Computed values

tetragonal tantalum aluminum silicide (Ta₄AlSi) (space group I422), (100) surface plane, d_slab = 9.3 Å by DFT (r2SCAN) => density of states within about 0.2 eV of the Fermi level 0.772 states/eV per atom
InSnBi, (100) film, about 9 Å thick, with Hg for the outermost In by DFT (PBEsol) => density of states within about 0.2 eV of the Fermi level 0.460 states/eV per atom
monoclinic Mg₂Pd₂Ga₃ intermetallic (space group C2/m), (001) surface plane, d_slab = 12.4 Å by MS-PBEl (remark: doubtful) => density of states within about 0.2 eV of the Fermi level 0.339 states/eV per atom
trigonal vanadium cobalt nickel silicide (V₂CoNi₂Si₄) (space group P3m1), (11-20) surface plane, d_slab = 5.6 Å by DFT (r2SCAN) (remark: doubtful) => density of states within about 0.2 eV of the Fermi level 0.446 states/eV per atom, spin polarisation near the Fermi level 11.66 %, largest spin moment on one atom 2.179 μB
Mg3VRh4 (space group R-3m), (10-10) surface, 3.7 Å film by hybrid DFT (HSE06) => density of states within about 0.2 eV of the Fermi level 0.425 states/eV per atom
trigonal hafnium zirconium carbide (HfZr₂C₃) (space group P-3m1), (10-10) surface plane, d_slab = 8.5 Å by DFT (PBEsol) => density of states within about 0.2 eV of the Fermi level 0.587 states/eV per atom
(110) orthorhombic NbReS₂Te₂ surface (space group Imm2), d_slab = 10.2 Å by DFT (PBEsol) => density of states within about 0.2 eV of the Fermi level 0.460 states/eV per atom
NaCl-type dysprosium monosulfide by hybrid DFT (HSE06) (remark: not the ground state) => density of states within about 0.2 eV of the Fermi level 1.745 states/eV per atom, spin polarisation near the Fermi level -90.94 %, largest spin moment on one atom 4.260 μB
Mn3Sb, (111) film, about 9 Å thick, with Ni for the outermost Mn by rMS-RPBEl => density of states within about 0.2 eV of the Fermi level 0.881 states/eV per atom, spin polarisation near the Fermi level -32.61 %, largest spin moment on one atom 2.533 μB
titanium ruthenium arsenide (Ti₅Ru₆As), (001)-oriented film, slab thickness of about 13 Å, indexed in the ordered cell, Ti atoms nearest the surface replaced with Hf by HSE12s => density of states within about 0.2 eV of the Fermi level 0.406 states/eV per atom
NbCrP (space group P-62m), (10-10) surface, 5.5 Å film by DFT (PBEsol) => density of states within about 0.2 eV of the Fermi level 0.958 states/eV per atom, spin polarisation near the Fermi level -17.87 %, largest spin moment on one atom 1.286 μB
tetragonal SrAg₂Al₂ intermetallic (space group I4/mmm), (100) surface plane, d_slab = 8.7 Å by SCAN+rVV10 (remark: doubtful) => density of states within about 0.2 eV of the Fermi level 0.612 states/eV per atom